First-principles data

Within r²SCAN+rVV10, monoclinic rubidium actinium plutonium sulfide Rb<sub>3</sub>AcPu<sub>2</sub>S<sub>6</sub> (space group C2/m) is found to have a Bader volume averaged over Rb sites of 28.3 Å3, a Bader volume averaged over Ac sites of 24.9 Å3, a Bader volume averaged over Pu sites of 21.2 Å3 and a Bader volume averaged over S sites of 34.2 Å3. Within r²SCAN+rVV10, KAlSb4 (space group Pnma) is found to have a V/N of 32.8 Å³/atom. orthorhombic tungsten chromium phosphide WCrP (space group Pnma) was studied in r2SCAN, where its avg. Bader charge (W) equals 0.69 e, its avg. Bader charge (Cr) equals 0.67 e and its avg. Bader charge (P) equals -1.36 e. Within r2SCAN, Hf5Ru6In (space group Immm) is found to have a L* (CIELAB colour) of 75, an a* coordinate in CIELAB color space of 1, a CIELAB yellow-blue coordinate b* of 2 and a CIELAB chroma C* of 2. Within r²SCAN shifted to the HSE06 gap, V2TbK2RbO8 (space group P-3m1) is found to have a n<sub>o</sub>(589 nm) of 1.84 and a refractive index for 589 nm light polarised parallel to the c-axis of 1.91. Within r2SCAN, monoclinic Sr<sub>3</sub>La(CN<sub>2</sub>)<sub>2</sub>F<sub>5</sub> (space group Cm) is found to have an avg. Bader charge (Sr) of 1.68 e, an avg. Bader charge (La) of 2.28 e, an avg. Bader charge (C) of 1.69 e, an avg. Bader charge (N) of -1.63 e and an avg. Bader charge (F) of -0.84 e. monoclinic Hf-Rh-In compound Hf<sub>4</sub>Rh<sub>2</sub>In<sub>5</sub> (space group P2/m) was studied in r2SCAN, where its ε″ (interband, 0.5 eV) equals 62, its ε″ (interband, 0.75 eV) equals 46, its ε″ (interband, 1 eV) equals 40, its ε″ (interband, 1.25 eV) equals 32, its ε″ (interband, 1.5 eV) equals 29 and its ε″ (interband, 2 eV) equals 22. Within r²SCAN+rVV10, triclinic bismuth gold chloride BiAuCl<sub>6</sub> (space group P-1) is found to have a stiffness matrix element C<sub>45</sub> of -0.8 GPa, a stiffness matrix element C<sub>46</sub> of -1.3 GPa and a stiffness matrix element C<sub>56</sub> of -1.3 GPa.